Computed values

Compound  System  Functional  Remark  Result
polar orthorhombic Hf<sub>0.5</sub>Zr<sub>0.5</sub>O<sub>2</sub> (S.G. 29, Pca21), 3.12% O site vacancies, uncompensated  (111) film, biaxial strain ε = +2%, one quasi-random cation arrangement in a Hf<sub>16</sub>Zr<sub>16</sub>O<sub>62</sub> cell  LDA  not checked against measurements  a-axis lattice constant 5.241 Å; b-axis lattice constant 5.043 Å; lattice parameter c 5.025 Å
intermediate in the insertion reaction ScCl<sub>3</sub> + SiF<sub>2</sub> → Sc(SiClF<sub>2</sub>)Cl<sub>2</sub> in the gas phase  2S+1 = 1, both reactant-side and product-side bonds present  ωB97M-V//ωB97X-D3(BJ)  not checked against measurements  enthalpy minus the summed enthalpies of the isolated reactants, all at 298 K -99.6 kJ/mol
solid Sn(Me)Cl3  molecular crystal, space group Pna21  rev-vdW-DF2  -  density 2.590 g cm⁻³; min(a, b, c) 6.345 Å; length of the second-longest crystallographic axis 9.260 Å; greatest of the three unit-cell edge lengths 10.480 Å; wavenumber of the lowest-lying optical phonon at the Brillouin zone center 29 cm^-1
CH<sub>3</sub>CNCH<sub>3</sub>* dissociation into CH<sub>3</sub>NCCH<sub>2</sub>* + H* on ScSi(010) (Sc/Si termination, c < a < b setting)  -  harmonic transition-state theory on RPBE//rev-vdW-DF2  -  log10 of the reverse rate coefficient in s⁻¹ per surface site at 300 °C, for unit coverages of the reacting species 3.4
amorphous InGaZnO4 (cooled at 3 K/ps)  O atom (bonded to 2 Ga and 1 Zn; 3.47 Å from the defect) at an O vacancy (charge +2; the missing O was bonded to 1 Ga and 2 Zn; nearest metals Ga at 2.0 Å, Zn at 2.1 Å, Zn at 2.7 Å, Ga at 3.1 Å and Ga at 3.1 Å)  r²SCAN  such values missed their lab check; a learned potential made the glass; the structure isn't a minimum in HSE06; includes a lasting rearrangement of the glass  ¹⁷O quadrupolar coupling constant C_Q 4.80 MHz; EFG tensor asymmetry 0.44
reaction Ru(hfac)2* + O* → Ru(hfac)* + CF3C(O)2CHC(CF3)O* on Ru(0001)  hfac: hexafluoroacetylacetonate  rev-vdW-DF2  this method puts whole depositions too far uphill  ΔE<sub>rxn</sub> (species adsorbed separately) 1.62 eV
fourth transition state in the aqueous cleavage of the Si-N bond of Si(NH2)(OH)2-NH2 (a cluster model of silicon nitride) by acid hydrolysis with H3O⁺  3 further explicit waters, etchant at 1 mol/L, associative path; at this point: Si-N breaks  B3LYP-D4/C-PCM  -  Si–N_LG distance (LG: leaving group) 2.828 Å; magnitude of the imaginary frequency ν‡ 124 cm^-1
7 at.% F-doped silica glass (SiOF) modeled as Si<sub>36</sub>F<sub>8</sub>O<sub>68</sub>  reaction Si-F + H2O → Si-OH + HF of one molecule with one Si-F bond, at one 1.58 Å bond picked for a low product, with the attacked Si bonded to 1 F and 3 O, and the leaving F to 1 Si, before the molecule comes  r2SCAN+rVV10  the glass is a bond-switching model  partial charge of the attacked silicon from Bader analysis 3.28 e; net atomic charge of the leaving F from Bader analysis -0.84 e